Calculations on the (001) facet of silver bismuth cadmium oxide Ag₃BiCd₂O₆ (C2/m) (outermost layer a half layer of Ag, subsurface 3 O) with DFT-r2SCAN yield a work function of 4.7 eV.
Calculations on the (100) facet of bismuth magnesium niobium oxide Bi₆MgNb₃O₁₈ (P1) (outermost layer O, subsurface O, Bi and MgO₂) with DFT-r2SCAN yield a work function of 6.2 eV.